Calculated properties

When ordered LaSb0.2P0.8 (space group #12) is calculated with r2SCAN+rVV10, the elastic constant (C44) is 39.0 GPa, the elastic constant (C55) is 49.3 GPa, the elastic constant (C66) is 63.0 GPa, the elastic constant (C15) is -7.8 GPa, the elastic constant (C25) is -14.7 GPa and the elastic constant (C35) is 20.9 GPa.